DFT results

Zn7MgSe8 (F-43m, no. 216), Sn atom occupying a Mg lattice site, alloy with ordered site occupancies
functional: DD-RSH-CAM
distance from the Sn atom to its nearest neighbour, Se (charge +2): 2.53 Å
displacement of the Sn atom from the lattice site (charge +2): 0.01 Å
distance from the Sn atom to its nearest neighbour, Se (charge 0): 2.75 Å
displacement of the Sn atom from the lattice site (charge 0): 0.70 Å

ZnMgSe2 (P-4m2, no. 115), Sn atom occupying a Se lattice site, alloy with ordered site occupancies
functional: HSE06
remark: this charge state isn't settled
distance from the Sn atom to its nearest neighbour, Se (charge +4): 2.76 Å
displacement of the Sn atom from the lattice site (charge +4): 1.82 Å
distance from the Sn atom to its nearest neighbour, Se (charge +3): 2.74 Å
displacement of the Sn atom from the lattice site (charge +3): 1.43 Å
distance from the Sn atom to its nearest neighbour, Zn (charge +2): 2.64 Å
displacement of the Sn atom from the lattice site (charge +2): 1.28 Å